Simulation summary

crystal; symmetry; case; theory; remark; result
monoclinic ordered NaBiS1.5Te0.5; Cm; (010) face, 10.4 Å thick layer; PBE; -; E_vac − E_VBM 4.73 eV
trigonal ordered Zr0.5Ti0.5SSe; P-3m1; -; LDA (VWN); -; density of states within about 0.4 eV of the Fermi energy 0.221 states/eV per atom
tetragonal TiNbC2; P4/mmm; (110) face, 8.8 Å thick layer; WC; doubtful: it includes the strain energy of another functional's geometry; surface energy 1.65 J m⁻²
PbSi5C6; P31m; (10-10) surface, 9.6 Å film; HSE06@PBE; -; theoretical E_gap 2.35 eV
orthorhombic B3NP2; Imm2; (100) face, 7.5 Å thick layer; r2SCAN; -; E_vac − E_VBM 5.82 eV
monoclinic Pt3S2Se4; C2/m; (010) face, 7.4 Å thick layer; PBEsol; -; density of states within about 0.2 eV of the Fermi energy 0.417 states/eV per atom
WRuN2; P3m1; neutral C interstitial, 32-atom cell; rVV10; -; density of states within about 0.4 eV of the Fermi energy 0.474 states/eV per atom
ZrTiO4; Pmma; Nb substituting for Ti, 12.5% Nb; PBEsol; -; "lattice parameter along the a axis 3.908 Å; length of lattice vector b 3.895 Å; lattice constant c 10.15 Å; ⟨dNN⟩ (dopant site, 6-fold coordination) 1.990 Å; relative change in mean atomic volume 0.795 %"
SnGe2Si3N8; Pm; neutral N vacancy (site 8 of 8), 28-atom cell; PBE; -; "mean radial displacement of the defect's first coordination shell (positive outward) 0.017 Å; maximum host-atom displacement 0.043 Å"
monoclinic SnSi2O6; C2; -; r2SCAN+D3(BJ)-ATM; -; V/N 13.7 Å³/atom
rhombohedral MnSe; R-3m; neutral N interstitial, 28-atom supercell, Mn-rich conditions; PBEsol; -; ΔEf 1.41 eV
ordered GeS0.5Se0.5; -; substitutional P impurity at the S site in a sheet, biaxial strain ε∥ = -1.2%, P doping level 25%; PBEsol; -; work function φ 4.88 eV
tetragonal ZrSi4GeN8; I-4; -; LAK; doubtful: it includes the strain energy of another functional's geometry; formation energy referenced to the I-42d phases of Si2GeN4 and ZrSi2N4 70.59 meV per atom
SrTiO3; Pm; Ga substituting for Ti, 1 in 6; PBEsol; -; "lattice parameter along the a axis 3.896 Å; length of lattice vector b 3.896 Å; lattice constant c 3.899 Å; ⟨dNN⟩ (dopant site, 6-fold coordination) 1.972 Å; relative change in mean atomic volume -0.027 %"
rhombohedral NaLuS2; R-3m; -; PBEsol; -; theoretical direct band gap 3.067 eV
orthorhombic MgFeF4; Cmmm; -; PBEsol; without LO-TO splitting; maximum zone-center phonon frequency (no LO-TO splitting) 508 cm-1